Simulation summary

DFT-PBEsol gives the (0001) surface of HfGe2 (space group P6222) (7.0 Å film) (remark: doubtful) a density of states within about 0.2 eV of the Fermi level of 0.726 states/eV per atom.
DFT-r2SCAN gives a sheet of NbMo3S4Se4 (space group Cm) (2 layers) a density of states within about 0.2 eV of the Fermi level of 0.304 states/eV per atom.
r²SCAN+SOC gives the (100) surface of BaMg2AuAg (space group I4mm) (6.7 Å film) a density of states within about 0.2 eV of the Fermi level of 0.452 states/eV per atom.
DFT-HSE06 predicts that the (110) surface of V₄WIr₅ (space group No. 123) (3.9 Å thick film) (remark: doubtful) has a density of states within about 0.2 eV of the Fermi level of 0.774 states/eV per atom.
DFT-r2SCAN predicts that a (110) surface slab of Ta₄WMo (~9 Å thick, outermost W replaced by Ti) has a density of states within about 0.2 eV of the Fermi level of 1.078 states/eV per atom.
PBEsol+SOC gives the (001) surface of uranium antimonide (USb) (space group No. 225) (15.2 Å thick film) a density of states within about 0.2 eV of the Fermi level of 3.190 states/eV per atom, a largest spin moment on one atom of 2.069 μB and a largest orbital moment on one atom, in size of 3.178 μB.
SG4 gives the (001) surface of LaNiGe₂ (space group No. 63) (8.4 Å thick film) a density of states within about 0.2 eV of the Fermi level of 0.596 states/eV per atom.
DFT-r2SCAN gives the (110) surface of LaZrPd₂ (space group No. 123) (4.7 Å thick film) a density of states within about 0.2 eV of the Fermi level of 1.169 states/eV per atom.
SOGGA predicts that Hf₆GaP₂ (space group No. 189) has a density of states within about 0.2 eV of the Fermi level of 0.273 states/eV per atom.
DFT-r2SCAN predicts that Mg₂NiCu (space group No. 225) has a density of states within about 0.2 eV of the Fermi level of 0.409 states/eV per atom and a mean Fermi velocity of 8.095 10⁵ m/s.
HISS gives the (112̄0) surface of Co₄ZnGa₃ (space group No. 166) (10.0 Å thick film) (remark: doubtful: the cells may be in different spin or electronic states, so their differences needn't come from the stated change) a density of states within about 0.2 eV of the Fermi level of 0.283 states/eV per atom.
DFT-r2SCAN gives the (110) surface of Sc₃RhNi₂ (space group No. 123) (8.9 Å thick film) a density of states within about 0.2 eV of the Fermi level of 0.569 states/eV per atom.
DFT-PBEsol predicts that lanthanum titanium trioxide (LaTiO₃) (space group No. 12) has a density of states within about 0.2 eV of the Fermi level of 0.259 states/eV per atom.
DFT-r2SCAN predicts that Ti₃Pd₄ (space group No. 139) has a density of states within about 0.2 eV of the Fermi level of 0.906 states/eV per atom.
HISS predicts that the (110) surface of Mo2RuCu (space group P4mm) (9.0 Å film) has a density of states within about 0.2 eV of the Fermi level of 0.599 states/eV per atom.
DFT-PBEsol gives the (010) surface of CaYCu₂Ga₄ (space group No. 38) (10.6 Å thick film) a density of states within about 0.2 eV of the Fermi level of 0.423 states/eV per atom.